DFT results

HSE06 run on β-Si3N4, Au_i defect, charge -2, spin 1/2, about Cs symmetry, nucleus: Si with 5 N at 1.73 to 2.05 Å, 3.58 Å from the atom with the most spin (remark: this charge is never the stable one; the isotropic part lacks core polarization) finished: eigenvalue of A(²⁹Si) closest to zero = -9.61 MHz, intermediate-magnitude principal value of the ²⁹Si hyperfine tensor = -9.61 MHz, ²⁹Si principal hyperfine coupling constant of largest magnitude = -16.3 MHz
r2SCAN run on F_O in amorphous In-Ga-Zn-O (In:Ga:Zn = 1:4:1), O site originally coordinated by two Ga at 1.81 and 1.91 Å and one In at 2.12 Å (remark: a learned potential made the glass; not checked against measurements; one site in one model) finished: incorporation energy of ½F2 into the O vacancy (initial charge 0, final charge +1, Fermi energy at the CBM, negative if exothermic) = -5.21 eV, incorporation energy of ½F2 into the O vacancy (initial charge +2, final charge +1, Fermi energy at the CBM, negative if exothermic) = -4.13 eV
r2SCAN+rVV10 run on wurtzite GaN with 8.33% Gd on the cation sublattice, (0001)-oriented film at -2% biaxial strain, single Ga44Gd4N48 special quasirandom structure finished: mean net Bader charge of Ga = 1.66 e, mean net Bader charge of Gd = 1.89 e, mean net Bader charge of N = -1.68 e
r2SCAN+rVV10 run on a 2-atom Ir cluster on bare C54-TiSi2(001), lowest form found, including any reaction with the surface (remark: this method missed its lab check; may include a change of the surface itself; it reacts with the surface, and a lower structure may well be missing; the thin slab distorts; the surface is metastable, as it has a lower form) finished: −E_form per atom of the adsorbed cluster, relative to isolated adatoms (positive = stable) = -0.02 eV, ΔE per atom relative to bulk metal = -1.13 eV, Eb/n relative to isolated gas-phase atoms (positive = bound) = 8.71 eV
HSE06 on r2SCAN+rVV10 geometries run on Zr-alloyed CaTiO3 perovskite with 2 Zr on the Ti sublattice per 8 formula units, single quasirandom supercell with P21 symmetry at zero stress (remark: not checked against measurements; functionals give different space groups) finished: computed bandgap = 4.1 eV
r2SCAN+rVV10 with PBEsol's Born charges and ε∞ run on anatase polymorph of TiO2 doped substitutionally with 2 In (for Ti) and interstitially with 2 H per 8 formula units, lowest-energy configuration found, relaxed to zero stress, space group P1, parent anatase axes with a ≤ b, single domain at 0 K and constant strain (remark: this method missed its lab check) finished: relative permittivity εr in the b direction from the D–E chord between ±1 MV/cm = 63.7, induced polarization along b at 1 MV/cm (stiffer sense) = 5.35 μC cm⁻², b-axis energy storage density (ESD) at 1 MV/cm in the stiffer sense = 2.61 J/cm³, induced polarization along b at 1 MV/cm for the field polarity with the larger response = 5.75 μC cm⁻², stored energy density U under an electric field of 1 MV/cm in the more polarizable sense along b = 2.89 J/cm³
ωB97M-V//ωB97X-D3(BJ) run on gas-phase dissociation Mn(OAc)⁺ → Mn + OAc⁺ (rearranged) (remark: not checked against measurements) finished: fragmentation energy at 0 K = 4.23 eV
BEEF-vdW on rev-vdW-DF2 geometries run on pristine (100) facet of Cu, ordered monolayer of the thiol C8H18S (R-SH → RS* + ½ H2, R = octyl), grafting density 5.26 molecules/nm², 2 per simulation cell (remark: not checked against measurements) finished: work function of the bare surface = 4.74 eV
r2SCAN+rVV10//rev-vdW-DF2 run on adsorbed SiBr2Cl2 on Si-terminated tetragonal MoSi2(112) (remark: the same calculation in rev-vdW-DF2 missed its lab check) finished: chemisorption or physisorption energy (negative if bound) = -0.51 eV, formation energy w.r.t. HCl(g) + SiH4(g) + HBr(g) + H2(g) = -3.73 eV
PBEsol on HSE06 geometries run on monoclinic HfO2, Ni_Hf defect, charge +1, spin 1/2, about C1 symmetry, nucleus: O with 1 Ni at 1.95 Å and 2 Hf at 2.37 to 2.40 Å, with the most spin (remark: a lower, rearranged state exists; the ground state is unsure) finished: ¹⁷O A_iso = -25.5 MHz, uniaxial hyperfine constant b of the oxygen-17 nucleus (A∥ = a + 2b) = -85.8 MHz, ¹⁷O quadrupole coupling constant = -5.99 MHz, Voronoi spin population of the atom = 0.611 electrons
r2SCAN run on amorphous form of InGaZnO4, Ga atom (bonded to 4 O; 3.25 Å from the defect) at interstitial H (charge +1; as a hydroxyl; nearest metals Ga at 2.4 Å, Ga at 2.7 Å, Zn at 2.7 Å, Ga at 2.8 Å and Ga at 3.2 Å) (remark: not checked against measurements; a learned potential made the glass; includes a lasting rearrangement of the glass; without the cell's charged background, about 0.2 eV higher per unit of positive charge; with the core hole its sign may differ) finished: initial-state contribution to the Ga 1s binding energy shift from the average over Ga atoms in the defect-free film = 0.03 eV, Ga 1s BE shift (initial state only, same atom, defective minus pristine) = 0.01 eV
DD-PBE0 run on interstitial molecular O2 in amorphous In-Ga-Zn-O with In:Ga:Zn of 2:1:2, site: beside a void, form at q = 0: triplet O2, metal bonds: none on either O (remark: a learned potential made the glass; not checked against measurements, and a related check on crystals missed; one site in one model) finished: effective correlation energy U_eff = 0.46 eV
PBEsol ΔSCF on r2SCAN+rVV10 geometries run on bare, unpassivated (110) RuAl, surface Ru atom (bonded to H, 6 Al and 4 Ru; level with the adsorbate-free surface's top heavy atom; one of 2 alike) beside reacted Pt(MeCp)Me3 (split into C8H12Pt (on Al and Ru), CH3 (on Al and Ru) and H (on Ru)), adsorbed at an areal density of 1.00/nm² (remark: its lab check passed, but had no case like this; its calibration, in a metal, may not carry over; other products may be lower) finished: Ru 3d5/2 XPS peak position on a Fermi-referenced binding-energy scale calibrated with one measured line = 278.56 eV
RPBE at r2SCAN's lattice run on alpha-Al2O3 (R-3c), Y_Al-C_Al, charge +1, C1 symmetry, local vibrational mode: the 3rd highest of 3, mostly of atoms other than the defect's C (remark: its lab check passed, but had no case like this) finished: harmonic wavenumber = 1038 cm^-1
HSE06 on r2SCAN+rVV10 geometries run on vacancy-compensated layered hexagonal GaN (buckling fixed at zero, 12.5 cation% Ca, 4.17% of N sites vacant), 0 GPa, Ga42Ca6N46 quasirandom supercell, single configuration (remark: not checked against measurements) finished: E − Ewz = 344.6 meV per formula unit
transition-state theory on optB88-vdW//r2SCAN+rVV10 run on clean (110) surface of tungsten, reaction HfI4 → HfI3* + I* at a full inhibitor layer of (dimethylamino)trimethylsilane (bound by SiMe3(NMe2) → SiC5H14N* + ½ H2; 2.0 per nm²), 1.48 nm² surface unit cell, gas-phase pressure of 10 Pa (remark: not checked against measurements; from a constrained structure, not a true saddle; the inhibitors move aside, over an unknown barrier; the rate leaves out the wait in a deeper state, so may be far too fast; the top may be a constrained point on the way into the layer; with estimated vibrations) finished: decadic logarithm of the rate coefficient in s⁻¹ for reaction out of the adsorbed state at 250 °C = 11.6
PBE0-D3(BJ)/SMD//B3LYP-D4 run on OH⁻ attack on a GeHF2-SiH3 cluster representing SiGe with Ge–Si bond rupture in aqueous medium, with 3 extra explicit water molecules and 1 M etchant, via an associative route (remark: this method missed its lab check; no saddle was found, so a constrained structure stands in for it; in ωB97M-V/SMD it lies below a neighboring minimum, so is no barrier from that side) finished: ΔG of TS1 for Ge-O bond formation at 25 °C with respect to the separate reactants = 32.6 kJ/mol
harmonic transition-state theory on RPBE//rev-vdW-DF2 run on the reaction RhHF5* + H* → RhF5* + H2* on Rh(111) (remark: only an estimate, as no saddle converged) finished: log10 of the forward rate coefficient in s⁻¹ per surface site at 200 °C, for unit coverages of the reactants = 7.0, log10 of the forward rate coefficient in s⁻¹ per surface site at 300 °C, for unit coverages of the reactants = 8.1, log10 of the forward rate coefficient in s⁻¹ per surface site at 400 °C, for unit coverages of the reactants = 8.9, lg(k_rev/s⁻¹) at 300 °C, site-normalised, unit coverages = 3.9
r2SCAN run on wurtzite AlN with 33.3% Y on the cation sublattice, (0001) thin film under +3% biaxial strain, one quasirandom Al32Y16N48 supercell, monodomain state (remark: the same calculation in r2SCAN+rVV10 missed its lab check) finished: out-of-plane d33,f of a substrate-clamped film = 12.45 pm/V
r2SCAN+rVV10 run on one Ag atom on free-standing pristine monolayer InSe (remark: not checked against measurements) finished: barrier to cross the sheet from its landing position = 0.75 eV
r2SCAN run on α-quartz SiO2 (P3221), N_O-C_Si, charge 0, C1 symmetry, atom: the defect's N, with 1 C and 1 Si as neighbours finished: highest local vibrational mode (LVM) frequency with only this atom allowed to move = 958 cm^-1, middle principal Einstein frequency of the atom with the rest of the lattice held fixed = 495 cm^-1, Einstein-oscillator wavenumber ν̃_E for one atom vibrating along its axis of smallest force constant in an otherwise rigid lattice = 357 cm^-1
scalar-relativistic Hartree-Fock run on isolated system of one neutral hydrogen atom and one neutral tellurium atom, energy: CM frame, scattering: classical, potential: repulsive part, state: lowest found (remark: not checked against measurements) finished: momentum-transfer cross section at 100 eV = 1.23 Å², momentum-transfer cross section at 300 eV = 0.563 Å², momentum-transfer cross section at 1000 eV = 0.208 Å², momentum-transfer cross section at 3000 eV = 0.0668 Å²
r2SCAN run on amorphous In-Ga-Zn oxide (In:Ga:Zn = 2:1:1), O atom (bonded to 4 In; 3.00 Å from the defect) at an O vacancy holding one H (charge +1; as H on metal; the missing O was bonded to 3 In and 1 Zn; nearest metals In at 1.9 Å, In at 2.5 Å, Zn at 2.6 Å, In at 2.7 Å and In at 3.3 Å) (remark: not checked against measurements; a learned potential made the glass; includes a lasting rearrangement of the glass; without the cell's charged background, about 0.2 eV higher per unit of positive charge; with the core hole its sign may differ) finished: initial-state contribution to the O 1s binding energy shift from the average over O atoms in the defect-free film = 0.76 eV, O 1s BE shift (initial state only, same atom, defective minus pristine) = 0.01 eV
PBEsol run on single Ag atom adsorbed on the Cl-passivated Si(100)-2×1 surface with one Cl per dimer atom (remark: the same calculation in r2SCAN+rVV10 missed its lab check on barriers) finished: Ed (hopping, easiest direction) = 0.152 eV, activation energy for surface diffusion by hopping, second-lowest-barrier direction = 0.458 eV
HSE06 on r2SCAN geometries run on amorphous indium zinc oxide with an atomic In:Zn ratio of 1:3, O atom (neighbours Zn at 1.97 Å (which has 4 O), Zn at 1.99 Å (4 O), Zn at 2.00 Å (4 O), Zn at 2.06 Å (4 O); 2.39 Å from the defect) at interstitial H (charge 0; as H on metal; nearest metals Zn at 1.7 Å, Zn at 2.0 Å, Zn at 2.0 Å, Zn at 2.7 Å and Zn at 3.1 Å) (remark: a learned potential made the glass; the structure isn't a minimum in HSE06; this form is never the stable one in HSE06) finished: ¹⁷O a_iso = -39.9 MHz, principal value of A(¹⁷O) with the smallest magnitude = -25.2 MHz, intermediate-magnitude ¹⁷O A-tensor principal component = -25.4 MHz, ¹⁷O hyperfine principal value (largest in magnitude) = -69.0 MHz
PBEsol ΔSCF on r2SCAN+rVV10 geometries run on pristine cobalt (0001) substrate, surface Co atom (bonded to 9 Co, and to C and N of the adsorbate; level with the adsorbate-free surface's top heavy atom) beside the adsorbed product of the step aniline → NHPh* + H* (aniline dissociates at a bond to H), adsorbed at an areal density of 1.19/nm² (remark: its lab check passed, but had no case like this; the product may have lower forms; about the mean of a spin-split line) finished: Co 2p3/2 CLS relative to the substrate component = -0.18 eV
r2SCAN ΔSCF on HSE06 geometries run on amorphous SiO2 on an amorphous InGaZnO4 substrate, Ga atom (bonded to 4 O at 1.81 to 1.88 Å; 0.7 Å into the amorphous InGaZnO4 from the interface) in a stack (remark: atoms' shifts narrowly missed their lab check; one small model of the interface) finished: core-level shift (CLS) of Ga 2p from its mean binding energy at interior sites of the amorphous InGaZnO4 = 0.94 eV
B2GP-PLYP-D3(BJ)//ωB97X-D3(BJ) run on gaseous MoH2F3, name: trifluorodihydridomolybdenum (remark: not checked against measurements) finished: vertical ionization energy = 9.65 eV, adiabatic IE with rearrangement upon ionization = 8.74 eV, vertical electron affinity = 0.94 eV, adiabatic electron affinity EA_ad = 2.16 eV, anion vertical electron detachment energy (VEDE) = 3.41 eV
rev-vdW-DF2 run on single W impurity on a lattice site in the uppermost plane of the stepped (10-15) surface of Ru finished: W height above the topmost atoms of the clean surface = -0.03 Å, off-centre displacement of the tungsten atom = 0.05 Å, W–Ru NN distance = 2.49 Å, AIM atomic charge q_W = 0.60 e, maximum host-atom displacement = 0.04 Å
PBE0-D3(BJ)/SMD//B3LYP-D4 with no outer waters run on the aqueous conversion of [VCl2(OH)(H2O)3] (octahedral, triplet) to [VCl2(OH)(H2O)2] (trigonal bipyramidal, triplet), balanced by liquid water (remark: not checked against measurements) finished: standard free energy change ΔG° at 25 °C = 7.7 kJ/mol
PBEsol + Boltzmann transport with a constant relaxation time run on hexagonal intermetallic CaNi2Zn3 (P6/mmm), after r2SCAN structural relaxation (remark: the same calculation in r2SCAN missed its lab check on Hall coefficients for a constant mean free path; may not be converged; so anisotropic that a polycrystal's value can lie far from the mean) finished: low-field Hall coefficient R0 for H ∥ a at T = 295 K = 1.23 ×10⁻¹⁰ m³/C, 295 K low-field ordinary Hall coefficient (B along c, electrons negative, holes positive) = 2.98 ×10⁻¹⁰ m³/C, ordinary RH at 295 K (low-field limit, directional average, negative if electron-like) = 1.81 ×10⁻¹⁰ m³/C
r2SCAN (VASP) run on GaAs (F-43m), Te on As's site at the extrinsic stacking fault on (111), charge +1 finished: QTAIM charge of Te in the site adjacent to the fault plane = -0.5 e, distance from Te on the site closest to the fault plane to its nearest Ga neighbor = 2.685 Å, Te off-site displacement (site nearest the fault plane) = 0.01 Å, net atomic charge of Te from Bader analysis, far from the fault = -0.5 e, distance from Te to its nearest Ga neighbor in the bulk-like region far from the fault = 2.684 Å, distance of the Te atom from its ideal site in the bulk-like region far from the fault = 0.00 Å